First-principles data

Compound	Symmetry	Case	Method	Result
K2NaBi	P63/mmc, no. 194	neutral sodium vacancy (VNa), supercell size: 32 atoms	hybrid DFT (HSE06)	net spin magnetization integrated over the cell 3 μ_B; maximum atom-resolved spin moment 0.274 μ_B
In2Au4SbBi	I4/mmm, no. 139	neutral indium vacancy (VIn), supercell size: 32 atoms	hybrid DFT (HSE06)	electronic density of states near the Fermi level (within about 0.4 eV) 0.343 states/eV per atom